{"formula": "holmium-doped tetragonal Hf₀.₅Zr₀.₅O₂ (space group P42/nmc) with Ho on 6.25% of its cation sites and compensating vacancies on 1.56% of its O sites", "case": "zero external stress, random alloy modelled by one Hf₁₅Zr₁₅Ho₂O₆₃ SQS", "xc": "r²SCAN+rVV10", "mean Ho charge state from Bader partitioning, positive for electron loss [e]": 2.22, "mean Hf charge state from Bader partitioning, positive for electron loss [e]": 2.73, "mean Zr charge state from Bader partitioning, positive for electron loss [e]": 2.70, "mean O charge state from Bader partitioning, positive for electron loss [e]": -1.36}